DFT results

1. wurtzite AlN co-doped with B (4.17% of cation sites) and Lu (4.17% of cation sites), stress-free, one Al44B2Lu2N48 SQS, homogeneous ferroelectric reversal along the path through the layered-hexagonal nonpolar reference: r²SCAN+rVV10 (remark: not checked against measurements) polarisation switching barrier 252.7 meV per formula unit, energy of the polarization-reversed state with respect to the starting state, for a fixed dopant arrangement -4.0 meV per formula unit, half of the polarisation reversal 2P_s along the c-axis 134.6 μC/cm²
2. amorphous ternary oxide containing indium and zinc in a mole ratio of 1 to 3, Zn atom (bonded to 4 O; 3.38 Å from the defect) (the lower in coupling of 2 such) at interstitial H (charge -1; as H on metal; nearest metals Zn at 1.7 Å, Zn at 1.8 Å, Zn at 2.4 Å, Zn at 3.0 Å and Zn at 3.3 Å): LAK on r²SCAN geometries (remark: such values missed their lab check; a learned potential made the glass; it may ionize in a larger cell; usually not the lowest form at this charge) ⁶⁷Zn quadrupolar coupling constant C_Q 28.8 MHz
3. HfZrO4 (Pc), N on O's site next to Sr on Hf's site, polar orthorhombic phase, Hf and Zr in alternate (001) planes, charge -1, on the O site with 2 Hf at 2.12 to 2.24 Å and 2 Zr at 2.15 to 2.26 Å, atom: N with 1 O at 1.53 Å, 1 Hf at 2.12 Å, 2 Zr at 2.12 to 2.37 Å and 1 Sr at 2.53 Å, part of the defect: HSE06 ΔSCF on r²SCAN geometries (remark: such values missed their lab check) N 1s binding energy minus that of nitrogen substituting for oxygen in charge state -1 2.85 eV
4. CH3CCH* → CH3CC* + H* on Al/Cu-terminated θ-CuAl2(101): r²SCAN+rVV10//rev-vdW-DF2 (remark: the same calculation in rev-vdW-DF2 missed its lab check) ETS − EIS, with the adsorbed reactant as initial state 1.72 eV, ETS − E(gas-phase reactant) -0.41 eV
5. aqueous cleavage of the Si-O bond of Si(C(CH3)3)(CH3)2-OSiH3 (a cluster model of a silylated oxide or low-k film) by acid hydrolysis with H3O⁺, explicit solvation by 3 extra waters, 1 molar etchant, direct channel, not via an adduct: LC-ωPBE-D3(BJ)/SMD//B3LYP-D4 (remark: this method missed its lab check; probably too high, as the hydronium must stay beside the bond) ΔG of the reactant complex vs. separated reactants (25 °C) 35.5 kJ/mol, TS ΔG relative to infinitely separated reactants, Si-O bond formation, Si-O bond cleavage and H transfer, 25 °C 114.7 kJ/mol, G(product complex) − G(separated reactants) at 25 °C 50.7 kJ/mol
6. S diffusion along the symmetric tilt grain boundary of hcp Ru with boundary plane (11-24) and tilt axis [1-100]: DFT (PBEsol) (remark: the same calculation in r2SCAN missed its lab check) energy of S in the substitutional position above its ground-state configuration there 0.14 eV, relative energy of the substitutional S–vacancy pair on Ru sites, referenced to the most stable S state there 1.39 eV, relative energy of the S interstitial or interstitialcy, referenced to the most stable S state there 0.00 eV
7. GaP, pair made of a S-for-P substitution and a S-for-P substitution, charge +1, spin 1/2, about C2v symmetry, nucleus: P with 4 Ga at 2.35 to 2.36 Å, 9.75 Å from the atom with the most spin, mean of 2 alike: HSE06 hybrid DFT (remark: this charge is never the stable one; rough, as it's sensitive to the k-mesh; the isotropic part lacks core polarization) smallest-magnitude principal value of the ³¹P hyperfine tensor 30.1 MHz, ³¹P A-tensor principal component of second-largest magnitude 31.5 MHz, strongest principal phosphorus-31 hyperfine coupling 33.6 MHz
8. product-complex minimum on the gas-phase potential energy surface for the protolysis Hf(CH3O)4 + HCOOH → Hf(CH3O)3(HCOO) + CH3OH, in the singlet electronic state: PW6B95-D3(BJ)//ωB97X-D3(BJ) (remark: not checked against measurements) relative enthalpy at 298 K (vs. separated reactants) -96.7 kJ/mol
9. a-InGaZnO (In:Ga:Zn = 1:4:1), Ga atom (bonded to 6 O; to 5 O without the defect; 2.51 Å from the defect) at interstitial H (charge -1; as a hydroxyl; nearest metals Zn at 2.4 Å, Ga at 2.4 Å, Ga at 2.4 Å, Ga at 2.5 Å and Ga at 2.7 Å): HSE06 on r²SCAN geometries (remark: such values missed their lab check; a learned potential made the glass; metals trap two of the electrons, and in HSE06 such forms are almost never as stable as charge +1; includes a lasting rearrangement of the glass) ⁷¹Ga quadrupole coupling constant (C_Q) -18.2 MHz
10. MoO2I2 on Mo(321) with 10.8 preadsorbed O atoms per nm², slab area 1.11 × 10⁻¹⁴ cm² per cell: rev-vdW-DF2 (remark: the layer rearranges into a higher form than its reference, and a lower one may exist; it may split as it lands) total net Bader charge summed over the adsorbate atoms -1.68 e, Δφ on adsorption 0.04 eV, harmonic ν_max of the adsorbate 556 cm-1
11. the transition state of the gas-phase abstraction HfCl4 + GeH3 → HfCl3 + GeH3Cl, doublet path: ωB97X-D3(BJ) abs(ν_imag) 38 cm-1, Hirshfeld partial charge summed over the first reactant's atoms -0.28 e, net spin population (α − β) on the first reactant moiety 0.95
12. SiHCl2 adsorbed on Si-terminated NbSi2(10-12) precovered with 6.5 Br per nm², 1.53 nm² cell: RPBE//rev-vdW-DF2 (remark: the same calculation in rev-vdW-DF2 missed its lab check on clean surfaces; the surface itself rearranges) formation energy relative to HCl(g), SiH4(g) and H2(g) 0.02 eV, ΔE_ads relative to the clean surface (positive = weaker adsorption) 1.58 eV